DFT results

crystal; system; method; remark; ⁷¹Ga quadrupole coupling C_Q (eQV_zz/h) [MHz]
non-crystalline InGaZnO4 formed by cooling at 3 kelvin per picosecond; "Ga atom (bonded to 5 O; 3.11 Å from the defect) at an O vacancy (charge +2; the missing O was bonded to 1 Ga and 2 Zn; nearest metals Ga at 2.0 Å, Zn at 2.1 Å, Zn at 2.7 Å, Ga at 3.1 Å and Ga at 3.1 Å)"; LAK on r2SCAN geometries; "such values missed their lab check; a learned potential made the glass; the structure isn't a minimum in HSE06; includes a lasting rearrangement of the glass"; -19.9